Calculated properties

gaseous InC8H18NO in the saturated vapor over solid In2(C6H12NO)2(Me)4 (C6H12NO has SMILES CC([O-])=NC(C)(C)C) (molecular crystal, space group P-1, hypothetical packing copied from the Al analogue) was studied in r2SCAN-D4//rev-vdW-DF2 (remark: the same calculation in rev-vdW-DF2 missed its lab check on differences between like compounds; melting and decomposition are ignored; this method overstates metal-organics' vapor pressures, on average over tenfold), where its mole fraction at T(P$_{vap}$ = 1 Torr) equals 0.23.
Within rev-vdW-DF2, gaseous ErC14H19O in the saturated vapor over solid Er2(OtBu)2(C5H5)4 (crystalline molecular solid, P21/c symmetry, primitive-cell Z = 2) (remark: this method missed its lab check on differences between like compounds; melting and decomposition are ignored; this method overstates metal-organics' vapor pressures, on average over tenfold; a very soft mode may overstate the entropy and pressure; this functional's sublimation energies depend on the pseudopotentials) is found to have a mole fraction at T(P$_{vap}$ = 1 Torr) of 0.98.
Within r2SCAN+rVV10//rev-vdW-DF2, gaseous ZnC7H14O in the saturated vapor over solid Zn4(C5H9O)4(Et)4 (C5H9O has SMILES [O-]CC1CCC1) (crystalline molecular solid, I41/a symmetry, primitive-cell Z = 2) (remark: the same calculation in rev-vdW-DF2 missed its lab check on differences between like compounds; melting and decomposition are ignored) is found to have a mole fraction at T(P$_{vap}$ = 1 Torr) of 0.0071.
Within PBE0-D4//rev-vdW-DF2, gaseous Yb2(C5H5)4(NH2)2 in the saturated vapor over solid Yb2(C5H5)4(NH2)2 (molecular crystal, space group I222) (remark: the same calculation in rev-vdW-DF2 missed its lab check on differences between like compounds; melting and decomposition are ignored; this method overstates metal-organics' vapor pressures, on average over tenfold) is found to have a mole fraction at T(P$_{vap}$ = 1 Torr) of 1.